Relaxed structures from a DFT study of the aqueous half-reaction [Ce(C10H12N2O8)(H2O)2] + e⁻ ⇌ [Ce(C10H12N2O8)(H2O)2]⁻; ligand, in any protonation state: ethylenediaminetetraacetate

They can include metastable forms and fragments. Learned potentials proposed many of the starting structures.

A dissolved species (10 C, 1 Ce, 16 H, 2 N and 10 O atoms, singlet), relaxed in B3LYP-D4 in a continuum of water:
39
pbc="F F F"
Ce -1.28 -0.299 -0.326
O -1.5 -2.13 1.023
C -0.577 -2.798 1.644
O -0.767 -3.89 2.181
C 0.81 -2.168 1.626
N 0.747 -0.716 1.39
C 0.39 -0.005 2.637
C -0.46 1.236 2.413
O -1.127 1.262 1.301
O -0.531 2.114 3.274
C 2.02 -0.209 0.821
C 1.862 1.148 0.163
N 0.901 1.124 -0.967
C 1.485 0.474 -2.16
C 1.263 -1.03 -2.205
O 0.249 -1.462 -1.522
O 1.981 -1.753 -2.897
C 0.437 2.482 -1.298
C -0.904 2.456 -2.02
O -1.622 1.394 -1.817
O -1.273 3.411 -2.705
H 1.348 -2.642 0.791
H 1.351 -2.416 2.554
H 1.289 0.254 3.22
H -0.224 -0.664 3.269
H 2.39 -0.948 0.1
H 2.783 -0.131 1.614
H 1.516 1.892 0.891
H 2.851 1.487 -0.19
H 2.559 0.7 -2.253
H 0.993 0.863 -3.064
H 0.27 3.04 -0.365
H 1.178 3.041 -1.893
O -2.701 -1.602 -1.98
O -3.698 0.025 0.36
H -4.367 -0.121 -0.329
H -2.228 -2.352 -2.376
H -3.888 0.906 0.724
H -3.528 -1.972 -1.629

A dissolved species (10 C, 1 Ce, 14 H, 2 N and 9 O atoms, singlet), relaxed in B3LYP-D4 in a continuum of water:
36
pbc="F F F"
Ce 1.413 -0.721 0.146
O 2.354 -0.038 -1.805
C 1.932 0.867 -2.638
O 2.596 1.286 -3.585
C 0.552 1.437 -2.329
N -0.262 0.492 -1.545
C -0.821 -0.562 -2.42
C -0.896 -1.931 -1.762
O -0.081 -2.115 -0.765
O -1.646 -2.802 -2.198
C -1.329 1.197 -0.79
C -1.893 0.354 0.337
N -0.867 -0.001 1.349
C -0.536 1.15 2.218
C 0.615 1.997 1.697
O 1.423 1.391 0.877
O 0.777 3.153 2.081
C -1.293 -1.153 2.162
C -0.1 -1.866 2.788
O 1.028 -1.705 2.164
O -0.234 -2.572 3.787
H 0.05 1.742 -3.262
H 0.725 2.344 -1.731
H -0.164 -0.699 -3.292
H -1.812 -0.275 -2.806
H -2.151 1.474 -1.472
H -0.91 2.134 -0.403
H -2.719 0.907 0.815
H -2.321 -0.577 -0.055
H -0.199 0.783 3.199
H -1.42 1.783 2.397
H -1.782 -1.891 1.509
H -2.016 -0.866 2.942
O 3.657 -1.651 0.621
H 4.436 -1.228 0.222
H 3.893 -1.84 1.545

A dissolved species (10 C, 1 Ce, 16 H, 2 N and 10 O atoms, singlet), relaxed in B3LYP-D4 in a continuum of water:
39
pbc="F F F"
Ce -0.636 1.192 -0.01
O -1.759 -0.385 1.165
C -1.35 -1.139 2.136
O -2.085 -1.895 2.773
C 0.118 -0.99 2.506
N 0.952 -0.451 1.41
C 2.039 0.381 1.951
C 1.54 1.767 2.345
O 0.458 2.158 1.743
O 2.164 2.46 3.148
C 1.48 -1.537 0.549
C 0.418 -2.127 -0.358
N -0.155 -1.124 -1.29
C 0.786 -0.805 -2.384
C 1.736 0.338 -2.058
O 1.331 1.155 -1.137
O 2.788 0.479 -2.683
C -1.444 -1.579 -1.838
C -2.303 -0.409 -2.304
O -2.03 0.735 -1.755
O -3.215 -0.578 -3.114
H 0.131 -0.287 3.354
H 0.515 -1.949 2.875
H 2.543 -0.097 2.807
H 2.793 0.54 1.166
H 1.897 -2.345 1.176
H 2.314 -1.134 -0.039
H -0.402 -2.554 0.232
H 0.862 -2.96 -0.929
H 1.359 -1.695 -2.691
H 0.22 -0.465 -3.265
H -2.017 -2.076 -1.041
H -1.316 -2.304 -2.657
O -0.503 3.45 -1.151
O -2.545 2.583 0.877
H -0.009 3.448 -1.987
H -3.012 3.129 0.223
H -2.311 3.188 1.6
H -1.351 3.882 -1.346

A dissolved species (10 C, 1 Ce, 16 H, 2 N and 10 O atoms, singlet), relaxed in B3LYP-D4 in a continuum of water:
39
pbc="F F F"
Ce 0.852 -0.991 0.292
O 1.231 -0.428 2.468
C 0.944 0.677 3.085
O 1.371 0.967 4.203
C 0.068 1.65 2.305
N -0.708 0.963 1.258
C -1.885 0.292 1.849
C -2.283 -0.985 1.123
O -1.34 -1.55 0.436
O -3.417 -1.45 1.243
C -1.101 1.902 0.178
C -1.475 1.194 -1.111
N -0.353 0.397 -1.663
C 0.679 1.264 -2.27
C 1.762 1.698 -1.294
O 1.916 0.934 -0.259
O 2.463 2.683 -1.529
C -0.826 -0.599 -2.639
C 0.173 -1.739 -2.798
O 0.966 -1.925 -1.785
O 0.176 -2.443 -3.807
H -0.577 2.216 2.997
H 0.756 2.365 1.832
H -2.746 0.976 1.91
H -1.648 -0.022 2.877
H -0.267 2.594 0.008
H -1.958 2.515 0.506
H -2.328 0.523 -0.955
H -1.797 1.951 -1.846
H 1.209 0.706 -3.058
H 0.227 2.147 -2.75
H -1.046 -0.148 -3.621
H -1.755 -1.054 -2.265
O 0.804 -3.34 1.252
O 3.272 -1.726 0.504
H 0.013 -3.852 1.016
H 3.53 -2.021 1.393
H 3.54 -2.441 -0.095
H 1.561 -3.899 1.009

A dissolved species (10 C, 1 Ce, 16 H, 2 N and 10 O atoms, singlet), relaxed in B3LYP-D4 in a continuum of water:
39
pbc="F F F"
Ce -0.654 1.19 -0.111
O -1.764 -0.345 1.136
C -1.339 -1.064 2.127
O -2.063 -1.798 2.8
C 0.134 -0.898 2.469
N 0.952 -0.396 1.344
C 2.043 0.456 1.844
C 1.545 1.853 2.199
O 0.455 2.222 1.599
O 2.18 2.574 2.97
C 1.475 -1.51 0.516
C 0.406 -2.132 -0.362
N -0.177 -1.162 -1.321
C 0.754 -0.874 -2.433
C 1.7 0.285 -2.155
O 1.299 1.129 -1.256
O 2.743 0.413 -2.797
C -1.47 -1.637 -1.842
C -2.33 -0.483 -2.345
O -2.059 0.677 -1.83
O -3.241 -0.678 -3.15
H 0.157 -0.166 3.291
H 0.539 -1.843 2.867
H 2.559 0.007 2.709
H 2.787 0.592 1.046
H 1.9 -2.295 1.165
H 2.301 -1.125 -0.094
H -0.408 -2.541 0.25
H 0.848 -2.983 -0.908
H 1.33 -1.771 -2.713
H 0.179 -0.57 -3.32
H -2.037 -2.103 -1.023
H -1.347 -2.392 -2.635
O -0.543 3.455 -1.226
O -2.589 2.568 0.755
H -1.057 4.171 -0.82
H -2.346 3.323 1.316
H -3.217 2.045 1.281
H 0.354 3.808 -1.346

A dissolved species (10 C, 1 Ce, 14 H, 2 N and 9 O atoms, singlet), relaxed in B3LYP-D4 in a continuum of water:
36
pbc="F F F"
Ce 1.106 -0.609 0.976
O 1.429 -2.579 -0.115
C 0.712 -3.121 -1.053
O 0.875 -4.271 -1.458
C -0.411 -2.246 -1.596
N -0.131 -0.814 -1.386
C 0.826 -0.32 -2.4
C 1.776 0.746 -1.876
O 1.956 0.743 -0.586
O 2.362 1.507 -2.642
C -1.383 -0.016 -1.387
C -1.198 1.348 -0.752
N -0.792 1.255 0.672
C -1.926 0.852 1.534
C -2.029 -0.65 1.752
O -0.928 -1.317 1.565
O -3.08 -1.163 2.13
C -0.209 2.521 1.149
C 0.684 2.299 2.364
O 1.174 1.1 2.478
O 0.943 3.219 3.139
H -1.313 -2.521 -1.028
H -0.599 -2.481 -2.656
H 1.477 -1.148 -2.722
H 0.303 0.047 -3.297
H -1.744 0.117 -2.421
H -2.152 -0.589 -0.854
H -0.437 1.928 -1.289
H -2.144 1.911 -0.839
H -2.88 1.242 1.146
H -1.789 1.278 2.539
H -0.98 3.274 1.375
H 0.441 2.934 0.363
O 2.965 -1.487 2.371
H 3.563 -2.143 1.976
H 3.533 -0.843 2.827

A dissolved species (10 C, 1 Ce, 18 H, 2 N and 11 O atoms, singlet), relaxed in B3LYP-D4 in a continuum of water:
42
pbc="F F F"
Ce 0.144 0.727 1.002
O 2.003 -0.55 0.572
C 2.629 -0.802 -0.526
O 3.662 -1.476 -0.591
C 2.052 -0.161 -1.776
N 0.662 0.317 -1.619
C 0.511 1.617 -2.294
C 1.083 2.736 -1.427
O 1.125 2.48 -0.159
O 1.433 3.809 -1.926
C -0.323 -0.676 -2.106
C -0.329 -1.932 -1.256
N -0.763 -1.662 0.143
C -2.24 -1.623 0.207
C -2.786 -0.762 1.338
O -2.065 0.254 1.658
O -3.888 -1.017 1.84
C -0.226 -2.679 1.072
C -0.022 -2.176 2.498
O 0.187 -0.911 2.629
O -0.001 -2.978 3.438
H 2.711 0.693 -1.993
H 2.14 -0.852 -2.629
H 0.987 1.624 -3.288
H -0.556 1.836 -2.435
H -0.097 -0.953 -3.152
H -1.312 -0.198 -2.098
H -0.995 -2.679 -1.721
H 0.669 -2.384 -1.229
H -2.657 -2.641 0.262
H -2.627 -1.157 -0.712
H -0.853 -3.585 1.082
H 0.776 -2.974 0.73
O -1.731 2.022 -0.272
O 2.006 1.493 2.565
O -0.581 2.6 2.556
H -0.092 3.433 2.447
H -2.521 1.894 0.277
H 2.209 2.441 2.51
H -1.516 2.831 2.436
H 2.832 1.039 2.329
H -1.64 2.982 -0.383

A dissolved species (10 C, 1 Ce, 16 H, 2 N and 10 O atoms, singlet), relaxed in B3LYP-D4 in a continuum of water:
39
pbc="F F F"
Ce 0.852 -1.016 0.291
O 1.157 -0.53 2.499
C 0.85 0.558 3.138
O 1.239 0.814 4.278
C 0.004 1.556 2.356
N -0.747 0.897 1.274
C -1.936 0.207 1.818
C -2.295 -1.072 1.076
O -1.328 -1.619 0.407
O -3.424 -1.556 1.167
C -1.117 1.863 0.21
C -1.478 1.182 -1.097
N -0.355 0.387 -1.652
C 0.682 1.255 -2.248
C 1.757 1.687 -1.262
O 1.898 0.926 -0.222
O 2.464 2.669 -1.492
C -0.831 -0.597 -2.639
C 0.161 -1.742 -2.804
O 0.958 -1.934 -1.799
O 0.152 -2.446 -3.815
H -0.655 2.114 3.041
H 0.711 2.275 1.915
H -2.807 0.88 1.851
H -1.733 -0.108 2.853
H -0.277 2.553 0.067
H -1.976 2.474 0.539
H -2.336 0.512 -0.962
H -1.789 1.953 -1.823
H 1.218 0.698 -3.031
H 0.235 2.139 -2.729
H -1.044 -0.135 -3.618
H -1.765 -1.049 -2.274
O 1.022 -3.43 1.053
O 3.299 -1.676 0.436
H 0.162 -3.81 1.298
H 3.899 -0.929 0.272
H 3.571 -2.367 -0.191
H 1.6 -3.58 1.819

A dissolved species with 12 outer waters (10 C, 1 Ce, 40 H, 2 N and 22 O atoms, singlet), relaxed in B3LYP-D4 in a continuum of water:
75
pbc="F F F"
Ce 0.711 0.285 -0.654
O 1.328 1.146 1.388
C 1.398 2.387 1.75
O 1.999 2.767 2.76
C 0.717 3.379 0.822
N -0.29 2.713 -0.019
C -1.521 2.456 0.757
C -2.257 1.195 0.338
O -1.557 0.324 -0.309
O -3.438 1.026 0.662
C -0.572 3.503 -1.242
C -1.23 2.676 -2.33
N -0.387 1.534 -2.764
C 0.738 1.986 -3.609
C 1.972 2.381 -2.814
O 2.075 1.827 -1.643
O 2.821 3.131 -3.291
C -1.192 0.531 -3.481
C -0.523 -0.836 -3.474
O 0.326 -1.037 -2.509
O -0.82 -1.688 -4.31
H 0.291 4.212 1.405
H 1.508 3.791 0.179
H -2.206 3.319 0.722
H -1.261 2.296 1.815
H 0.373 3.931 -1.598
H -1.231 4.354 -0.998
H -2.193 2.28 -1.988
H -1.446 3.332 -3.191
H 1.066 1.158 -4.256
H 0.435 2.814 -4.269
H -1.41 0.838 -4.516
H -2.152 0.404 -2.96
O 0.182 -1.859 0.582
O 2.854 -0.864 -0.509
H -0.693 -2.216 0.279
H 3.505 -0.517 0.161
H 2.776 -1.838 -0.355
H 0.863 -2.563 0.438
O 3.723 0.758 3.698
H 3.187 0.009 4.051
H 3.071 1.452 3.447
O 2.207 -3.475 -0.136
H 2.633 -4.246 0.266
H 1.827 -3.758 -1.016
O -4 -1.563 1.523
H -4.961 -1.775 1.56
H -3.932 -0.651 1.16
O 0.022 -0.771 3.091
H 0.048 -1.307 2.264
H 0.352 0.09 2.774
O 4.608 0.133 1.25
H 5.469 -0.304 1.318
H 4.307 0.311 2.187
O -2.652 -1.004 3.934
H -3.146 -1.234 3.117
H -1.724 -0.88 3.636
O -1.594 -4.564 -1.959
H -1.902 -3.806 -1.408
H -1.678 -5.341 -1.385
O 4.352 2.57 -0.12
H 4.514 1.742 0.381
H 3.57 2.359 -0.67
O 1.013 -3.797 -2.482
H 0.108 -4.152 -2.309
H 0.86 -2.831 -2.572
O -6.704 -2.17 1.641
H -6.949 -2.911 1.064
H -6.984 -2.452 2.527
O 2.211 -1.378 4.635
H 1.398 -1.251 4.087
H 2.595 -2.212 4.325
O -2.279 -2.384 -0.426
H -2.958 -2.307 0.288
H -2.17 -1.455 -0.713

A dissolved species with 12 outer waters (10 C, 1 Ce, 40 H, 2 N and 22 O atoms, singlet), relaxed in B3LYP-D4 in a continuum of water:
75
pbc="F F F"
Ce -0.607 -0.118 -0.01
O -0.195 0.73 2.12
C -0.47 1.921 2.543
O 0.105 2.466 3.491
C -1.535 2.681 1.766
N -2.312 1.8 0.879
C -3.351 1.079 1.641
C -3.662 -0.297 1.079
O -2.739 -0.842 0.365
O -4.733 -0.855 1.356
C -2.898 2.56 -0.253
C -3.238 1.682 -1.443
N -2.04 1.01 -1.999
C -1.157 1.969 -2.698
C -0.054 2.539 -1.823
O 0.222 1.886 -0.751
O 0.559 3.554 -2.186
C -2.408 -0.096 -2.899
C -1.238 -1.056 -3.065
O -0.428 -1.117 -2.063
O -1.109 -1.741 -4.088
H -2.176 3.24 2.468
H -0.995 3.42 1.157
H -4.277 1.672 1.72
H -2.994 0.897 2.666
H -2.183 3.338 -0.549
H -3.813 3.083 0.075
H -3.969 0.911 -1.171
H -3.711 2.31 -2.218
H -0.637 1.46 -3.523
H -1.737 2.79 -3.149
H -2.755 0.262 -3.882
H -3.225 -0.674 -2.442
O -0.293 -2.368 0.79
O 1.782 -0.498 0.005
H -1.024 -3.044 0.862
H 2.173 -0.91 0.829
H 2.085 -1.081 -0.75
H 0.557 -2.858 0.628
O 2.098 -3.629 0.401
H 2.559 -3.086 1.074
H 2.403 -3.24 -0.447
O 3.773 1.423 -0.163
H 2.955 0.877 -0.133
H 3.477 2.334 -0.41
O 2.491 1.353 4.375
H 1.673 1.792 4.044
H 2.194 0.438 4.523
O -4.779 -3.511 0.695
H -5.055 -3.588 -0.231
H -4.793 -2.539 0.887
O 0.927 -1.066 3.924
H 0.44 -0.466 3.315
H 0.306 -1.773 4.153
O 2.951 -1.59 2.15
H 2.264 -1.487 2.851
H 3.595 -0.855 2.305
O 1.505 -2.692 -4.209
H 0.555 -2.428 -4.164
H 1.493 -3.652 -4.342
O 2.908 3.953 -0.814
H 3.502 4.411 -1.427
H 2.058 3.845 -1.311
O 4.435 0.714 2.474
H 4.222 1.092 1.59
H 3.757 1.075 3.093
O 2.81 -2.089 -1.859
H 3.594 -1.521 -2.055
H 2.349 -2.268 -2.715
O 4.834 -0.226 -2.128
H 4.541 0.421 -1.441
H 5.719 -0.507 -1.851
O -2.171 -4.25 1.049
H -3.114 -3.989 0.882
H -2 -4.983 0.438

A dissolved species (10 C, 1 Ce, 16 H, 2 N and 10 O atoms, charge -1, doublet), relaxed in B3LYP-D4 in a continuum of water:
39
pbc="F F F"
Ce 1.064 -0.69 -0.625
O 1.654 -2.172 1.257
C 0.94 -2.369 2.298
O 1.156 -3.253 3.149
C -0.3 -1.483 2.464
N -0.185 -0.195 1.768
C 0.694 0.719 2.521
C 1.492 1.708 1.668
O 1.777 1.347 0.475
O 1.87 2.774 2.191
C -1.518 0.401 1.533
C -1.513 1.478 0.46
N -1.103 0.975 -0.869
C -2.173 0.183 -1.504
C -2.184 -1.306 -1.149
O -1.068 -1.832 -0.814
O -3.255 -1.933 -1.259
C -0.691 2.078 -1.747
C 0.184 1.615 -2.917
O 0.837 0.529 -2.754
O 0.248 2.335 -3.933
H -0.522 -1.356 3.539
H -1.135 -2.049 2.025
H 1.457 0.128 3.049
H 0.127 1.27 3.291
H -2.208 -0.406 1.256
H -1.911 0.844 2.467
H -0.832 2.292 0.741
H -2.525 1.92 0.407
H -3.166 0.619 -1.298
H -2.036 0.207 -2.597
H -1.554 2.648 -2.134
H -0.072 2.779 -1.167
O 1.676 -2.75 -2.167
O 3.666 -0.635 -1.128
H 4.059 0.246 -1.02
H 0.89 -3.195 -2.522
H 2.22 -2.545 -2.944
H 3.94 -0.926 -2.012

A dissolved species (10 C, 1 Ce, 14 H, 2 N and 9 O atoms, charge -1, doublet), relaxed in B3LYP-D4 in a continuum of water:
36
pbc="F F F"
Ce -1.242 0.54 0.913
O -0.405 2.456 -0.326
C -0.288 2.525 -1.599
O -0.018 3.563 -2.23
C -0.563 1.235 -2.375
N -0.293 0.029 -1.579
C -1.047 -1.117 -2.1
C -2.535 -1.057 -1.736
O -2.853 -0.348 -0.721
O -3.339 -1.724 -2.415
C 1.163 -0.226 -1.525
C 1.574 -1.116 -0.366
N 1.253 -0.537 0.957
C 2.172 0.54 1.343
C 1.597 1.434 2.448
O 0.326 1.441 2.581
O 2.385 2.124 3.122
C 1.234 -1.595 1.978
C -0.062 -2.408 1.969
O -1.108 -1.81 1.537
O -0.046 -3.569 2.42
H -1.631 1.266 -2.642
H 0.007 1.233 -3.321
H -0.936 -1.218 -3.194
H -0.661 -2.044 -1.649
H 1.671 0.745 -1.446
H 1.508 -0.683 -2.471
H 1.062 -2.086 -0.44
H 2.657 -1.328 -0.441
H 3.156 0.148 1.658
H 2.349 1.198 0.48
H 2.104 -2.268 1.879
H 1.293 -1.138 2.978
O -3.323 1.579 2.067
H -4 1.969 1.49
H -3.162 2.244 2.756

A dissolved species (10 C, 1 Ce, 18 H, 2 N and 11 O atoms, charge -1, doublet), relaxed in B3LYP-D4 in a continuum of water:
42
pbc="F F F"
Ce 0.644 -0.223 1.068
O -3.402 1.848 1.244
C -2.222 1.541 0.982
O -1.588 0.58 1.535
C -1.451 2.409 -0.013
N -0.284 1.767 -0.644
C 0.822 2.722 -0.778
C 1.484 3.04 0.565
O 2.123 4.105 0.679
O 1.377 2.155 1.481
C -0.631 1.168 -1.947
C -1.524 -0.053 -1.81
N -0.914 -1.166 -1.046
C 0.03 -1.938 -1.87
C 1.427 -1.323 -1.995
O 1.831 -0.601 -1.022
O 2.11 -1.6 -2.999
C -1.959 -2.05 -0.51
C -1.504 -2.882 0.69
O -0.58 -2.385 1.419
O -2.086 -3.959 0.924
H -2.15 2.801 -0.772
H -1.116 3.276 0.577
H 1.606 2.27 -1.407
H 0.509 3.66 -1.27
H 0.3 0.917 -2.469
H -1.159 1.906 -2.582
H -1.81 -0.395 -2.822
H -2.456 0.231 -1.304
H 0.194 -2.919 -1.397
H -0.381 -2.129 -2.877
H -2.373 -2.718 -1.286
H -2.789 -1.43 -0.139
O 3.279 0.187 1.721
O 0.696 -0.326 3.702
O 2.1 -2.56 1.506
H 1.23 -1.055 4.057
H 3.144 1.151 1.756
H 1.249 -3.016 1.651
H 3.849 0.039 0.95
H 2.557 -2.595 2.359
H -0.184 -0.448 4.093

A dissolved species (10 C, 1 Ce, 12 H, 2 N and 8 O atoms, charge -1, doublet), relaxed in B3LYP-D4 in a continuum of water:
33
pbc="F F F"
Ce -1.577 -0.706 -1.135
O -0.453 -2.721 -1.937
C 0.633 -3.205 -1.461
O 1.09 -4.328 -1.741
C 1.374 -2.347 -0.431
N 1.079 -0.913 -0.563
C 1.805 -0.344 -1.715
C 1.086 0.803 -2.424
O -0.193 0.817 -2.344
O 1.757 1.618 -3.081
C 1.393 -0.188 0.689
C 0.703 1.163 0.784
N -0.773 1.06 0.775
C -1.391 2.352 0.443
C -2.834 2.208 -0.052
O -3.151 1.083 -0.574
O -3.594 3.19 0.033
C -1.29 0.558 2.063
C -1.39 -0.963 2.169
O -1.532 -1.609 1.07
O -1.39 -1.487 3.296
H 1.025 -2.69 0.555
H 2.457 -2.554 -0.485
H 2.821 -0.024 -1.427
H 1.921 -1.121 -2.486
H 1.1 -0.825 1.533
H 2.483 -0.031 0.777
H 1.046 1.665 1.707
H 1.005 1.806 -0.052
H -0.83 2.81 -0.385
H -1.358 3.058 1.292
H -0.701 0.951 2.908
H -2.322 0.917 2.2

A dissolved species (10 C, 1 Ce, 16 H, 2 N and 10 O atoms, charge -1, doublet), relaxed in B3LYP-D4 in a continuum of water:
39
pbc="F F F"
Ce 1.066 -0.696 -0.624
O 1.651 -2.177 1.259
C 0.931 -2.377 2.295
O 1.139 -3.267 3.143
C -0.307 -1.489 2.461
N -0.188 -0.2 1.765
C 0.69 0.712 2.521
C 1.493 1.7 1.672
O 1.776 1.341 0.478
O 1.876 2.761 2.199
C -1.52 0.399 1.527
C -1.51 1.475 0.453
N -1.098 0.97 -0.875
C -2.168 0.179 -1.511
C -2.181 -1.309 -1.153
O -1.066 -1.836 -0.818
O -3.253 -1.935 -1.262
C -0.682 2.072 -1.753
C 0.194 1.606 -2.921
O 0.845 0.519 -2.756
O 0.26 2.325 -3.937
H -0.53 -1.362 3.535
H -1.143 -2.052 2.02
H 1.45 0.119 3.052
H 0.122 1.264 3.291
H -2.211 -0.407 1.249
H -1.914 0.843 2.46
H -0.828 2.287 0.736
H -2.521 1.92 0.398
H -3.16 0.617 -1.307
H -2.029 0.202 -2.603
H -1.544 2.642 -2.142
H -0.063 2.773 -1.172
O 1.686 -2.76 -2.162
O 3.664 -0.608 -1.139
H 4.053 0.237 -0.863
H 0.901 -3.231 -2.483
H 2.192 -2.543 -2.961
H 3.927 -0.713 -2.068

A dissolved species with 12 outer waters (10 C, 1 Ce, 40 H, 2 N and 22 O atoms, charge -1, doublet), relaxed in B3LYP-D4 in a continuum of water:
75
pbc="F F F"
Ce 0.419 0.025 0.159
O 0.981 -1.75 1.782
C 0.29 -2.093 2.798
O 0.514 -3.108 3.492
C -0.924 -1.233 3.136
N -0.815 0.141 2.628
C 0.078 0.936 3.491
C 0.817 2.077 2.79
O 1.039 1.935 1.535
O 1.213 3.04 3.467
C -2.155 0.758 2.511
C -2.18 1.981 1.61
N -1.773 1.699 0.214
C -2.838 1.004 -0.531
C -2.861 -0.511 -0.358
O -1.767 -1.089 -0.063
O -3.939 -1.114 -0.569
C -1.4 2.944 -0.47
C -0.456 2.731 -1.648
O 0.137 1.613 -1.74
O -0.263 3.693 -2.432
H -1.106 -1.264 4.225
H -1.78 -1.725 2.651
H 0.876 0.283 3.877
H -0.463 1.333 4.367
H -2.849 -0.005 2.14
H -2.526 1.059 3.509
H -1.514 2.757 2.007
H -3.201 2.404 1.632
H -3.831 1.42 -0.289
H -2.68 1.158 -1.61
H -2.281 3.519 -0.806
H -0.851 3.587 0.232
O 0.758 -1.617 -1.854
O 2.927 0.375 -0.449
H 3.138 1.335 -0.315
H 0.037 -2.282 -1.915
H 0.803 -1.102 -2.696
H 3.28 0.121 -1.333
O -3.925 -3.856 -1.07
H -2.963 -4.006 -1.16
H -3.97 -2.895 -0.859
O -1.104 -3.535 -1.18
H -1.352 -2.778 -0.604
H -0.361 -4.011 -0.736
O 2.44 4.247 -2.304
H 2.926 3.773 -2.996
H 1.493 4.038 -2.474
O 1.156 -4.88 -0.331
H 1.448 -4.927 0.611
H 1.859 -4.365 -0.777
O 3.131 3.02 0.115
H 2.323 2.843 0.651
H 2.829 3.479 -0.702
O 1.311 0.213 -3.813
H 0.982 0.871 -3.16
H 2.25 0.059 -3.581
O -6.307 0.175 -1.084
H -6.934 -0.545 -1.244
H -5.448 -0.277 -0.901
O 2.008 -5.015 2.295
H 1.522 -4.281 2.757
H 2.941 -4.754 2.322
O 3.077 -3.015 -1.522
H 2.227 -2.532 -1.663
H 3.358 -2.718 -0.624
O 3.616 -1.934 0.995
H 2.721 -2.045 1.389
H 3.557 -1.038 0.598
O 3.842 -0.638 -2.846
H 3.775 -1.561 -2.511
H 4.766 -0.509 -3.105
O -1.038 6.25 -1.757
H -0.774 5.329 -1.993
H -0.241 6.779 -1.91

A dissolved species with 12 outer waters (10 C, 1 Ce, 40 H, 2 N and 22 O atoms, charge -1, doublet), relaxed in B3LYP-D4 in a continuum of water:
75
pbc="F F F"
Ce 0.155 -0.249 -0.369
O 0.98 -1.829 1.369
C 0.198 -2.371 2.213
O 0.36 -3.516 2.696
C -1.051 -1.597 2.626
N -1.093 -0.223 2.107
C -0.282 0.674 2.947
C 0.27 1.895 2.217
O 0.46 1.791 0.965
O 0.557 2.914 2.889
C -2.491 0.251 1.992
C -2.678 1.392 1.005
N -2.288 1.041 -0.378
C -3.254 0.111 -0.994
C -2.991 -1.364 -0.693
O -1.78 -1.717 -0.534
O -3.962 -2.154 -0.668
C -2.146 2.249 -1.201
C -1.263 2.041 -2.429
O -0.398 1.102 -2.367
O -1.395 2.819 -3.396
H -1.148 -1.635 3.726
H -1.899 -2.162 2.216
H 0.608 0.131 3.3
H -0.84 0.998 3.842
H -3.117 -0.601 1.701
H -2.864 0.585 2.978
H -2.092 2.267 1.31
H -3.74 1.698 1.036
H -4.29 0.372 -0.718
H -3.181 0.194 -2.089
H -3.122 2.658 -1.514
H -1.644 3.027 -0.605
O 0.772 -2.173 -1.987
O 2.641 0.319 -0.616
H 2.851 1.163 -1.093
H -0.013 -2.558 -2.404
H 1.394 -1.936 -2.728
H 3.253 -0.361 -0.983
O 0.124 2.718 -5.674
H 0.392 3.631 -5.856
H -0.429 2.772 -4.853
O 4.226 -1.742 -1.562
H 3.926 -2.345 -0.829
H 5.183 -1.644 -1.457
O 1.759 1.2 -4.003
H 1.408 1.707 -4.768
H 0.961 1.12 -3.42
O -3.203 -4.652 0.154
H -4.003 -5.196 0.098
H -3.483 -3.749 -0.152
O 3.287 -3.091 0.562
H 2.97 -4.016 0.638
H 2.499 -2.579 0.866
O 0.064 3.108 5.587
H 0.239 3.028 4.618
H 0.427 3.971 5.831
O 1.77 5.126 1.803
H 2.713 5.065 2.018
H 1.365 4.315 2.202
O 1.819 -5.379 1.278
H 1.226 -5.719 0.592
H 1.279 -4.718 1.778
O 2.606 -1.434 -3.815
H 2.391 -0.48 -3.944
H 3.302 -1.467 -3.124
O 1.07 3.943 -0.648
H 1.41 4.538 0.055
H 0.788 3.159 -0.122
O 3.069 2.623 -2.016
H 2.639 2.24 -2.816
H 2.37 3.169 -1.579
O -2.022 -5.07 2.674
H -1.205 -4.531 2.719
H -2.414 -4.866 1.796
